Q: What does MS2 give for ordered InP<sub>0.5</sub>Sb<sub>0.5</sub> in Pmn2<sub>1</sub> (remark: doubtful: it includes the strain energy of another functional's geometry)?
A: The formation energy from the elements is -0.12 eV atom⁻¹.

Task: estimate the PBE+D3(BJ) result for orthorhombic tridymite (silicon(IV) oxide) in C222<sub>1</sub> (remark: doubtful: it includes the strain energy of another functional's geometry).
Answer: formation energy from the elements -2.81 eV atom⁻¹
In experiments on SiO2 (phase not stated), the formation enthalpy is -910.7 kJ/mol, or -3.146 eV/atom (298 K).

Q: What does SevenNet-l3i5 (machine-learned potential) give for KNa2AsO4 in I-42m?
A: The formation energy from the elements is -1.73 eV atom⁻¹.

Q: What does MACE-MPA-0 (machine-learned potential) give for Ge<sub>2</sub>SiN<sub>4</sub> in P2<sub>1</sub>/m?
A: The formation energy from the elements is -0.46 eV atom⁻¹.

Task: estimate the vdW-DF2 result for BaSrCuO<sub>3</sub> (barium strontium copper oxide) in Pmmn (remark: doubtful: it includes the strain energy of another functional's geometry).
Answer: formation energy from the elements -2.42 eV atom⁻¹

Q: What does PBEsol give for sodium hexafluorophosphate (NaPF<sub>6</sub>) in Fm-3m?
A: The formation energy from the elements is -2.78 eV atom⁻¹.

Q: What does MACE-MPA-0 (machine-learned potential) give for clinocervantite (antimony dioxide)?
A: The formation energy from the elements is -1.55 eV atom⁻¹.
As measured, Sb2O4 (phase not stated) has a formation enthalpy of -895.81 kJ/mol (298 K).

Task: estimate the revPBE+D3(BJ) result for a two-dimensional (2D) nanosheet of ordered In<sub>0.5</sub>Ga<sub>0.5</sub>Se in P-3m1 (1 layer) (remark: doubtful: it includes the strain energy of another functional's geometry).
Answer: formation energy from the elements -0.39 eV atom⁻¹

Task: estimate the AM05 result for Y<sub>3</sub>Sc<sub>3</sub>FeSb<sub>2</sub> (yttrium scandium iron antimonide) in Amm2 (remark: doubtful: it includes the strain energy of another functional's geometry).
Answer: formation energy from the elements -0.60 eV atom⁻¹

Task: estimate the PBE result for cubic zirconium oxide sulfide.
Answer: formation energy from the elements -2.51 eV atom⁻¹

Task: estimate the LDA result for ordered Ga<sub>2</sub>Te<sub>2.5</sub>S<sub>0.5</sub> in P1 (remark: doubtful: it includes the strain energy of another functional's geometry).
Answer: formation energy from the elements -0.29 eV atom⁻¹

Task: estimate the r2SCAN+D3(BJ) result for 1T-SnSe2 in P-3m1 (remark: doubtful: it includes the strain energy of another functional's geometry).
Answer: formation energy from the elements -0.45 eV atom⁻¹
Experimentally, it has a formation enthalpy of -124.7 kJ/mol (298 K).